DFT results

formula & case & theory & minimum Ti–Ru separation [Å] & minimum Ti-Ti distance [Å] & QTAIM (Bader) atomic charge of the Ti solute [e] & solute-induced expansion normal to the boundary (relative to the clean boundary) [Å] \\
\hline
Ti at the symmetric tilt GB in hcp Ru with boundary plane (10$\bar{1}$2) and tilt axis [1$\bar{2}$10] & substituting for Ru, 5.84 solute atoms per nm² & r²SCAN & 2.57 & 2.70 & 1.30 & 0.11 \\